First-principles data

compound & symmetry & functional & result \\
\hline
hexagonal Hf$_{6}$PdBi$_{2}$ & P$\bar{6}$2m & DFT-r2SCAN & 5d-projected local density of states at the Fermi level per eV per hafnium atom 0.68; 4d-projected local density of states at the Fermi level per eV per palladium atom 0.17; 6s-projected local density of states at the Fermi level per eV per bismuth atom 0.006; 6p-projected local density of states at the Fermi level per eV per bismuth atom 0.049 \\
Pt6Ge5 & P21/m & DFT-r2SCAN & 5d-projected local density of states at the Fermi level per eV per platinum atom 0.13; 4s-projected local density of states at the Fermi level per eV per germanium atom 0.038; 4p-projected local density of states at the Fermi level per eV per germanium atom 0.17 \\
tetragonal YNiRuP$_{2}$ & I$\bar{4}$m2 & DFT-r2SCAN & 4d-projected local density of states at the Fermi level per eV per yttrium atom 0.53; 3d-projected local density of states at the Fermi level per eV per nickel atom 0.57; 4d-projected local density of states at the Fermi level per eV per ruthenium atom 0.87; 3p-projected local density of states at the Fermi level per eV per phosphorus atom 0.25 \\
TaCo2Zn & Fm-3m & DFT-r2SCAN & 5d-projected local density of states at the Fermi level per eV per tantalum atom 0.31; 3d-projected local density of states at the Fermi level per eV per cobalt atom 0.27; 3d-projected local density of states at the Fermi level per eV per zinc atom 0.011 \\
silver manganese fluoride (AgMnF₅) & P1̄ & r2SCAN+U & 4d-projected local density of states at the Fermi level per eV per silver atom 0.91; 3d-projected local density of states at the Fermi level per eV per manganese atom 0.16; 2p-projected local density of states at the Fermi level per eV per fluorine atom 0.078 \\
orthorhombic ScZrAg$_{6}$ & Pmm2 & DFT-r2SCAN & 3d-projected local density of states at the Fermi level per eV per scandium atom 0.92; 4d-projected local density of states at the Fermi level per eV per zirconium atom 1.63; 4d-projected local density of states at the Fermi level per eV per silver atom 0.055 \\
orthorhombic YFeC & Imma & DFT-r2SCAN & 4d-projected local density of states at the Fermi level per eV per yttrium atom 0.15; 3d-projected local density of states at the Fermi level per eV per iron atom 0.35; 2p-projected local density of states at the Fermi level per eV per carbon atom 0.033 \\
tetragonal Y$_{2}$Ni$_{3}$RuSi$_{4}$ & P$\bar{4}$m2 & DFT-r2SCAN & 4d-projected local density of states at the Fermi level per eV per yttrium atom 0.49; 3d-projected local density of states at the Fermi level per eV per nickel atom 0.23; 4d-projected local density of states at the Fermi level per eV per ruthenium atom 0.44; 3p-projected local density of states at the Fermi level per eV per silicon atom 0.20 \\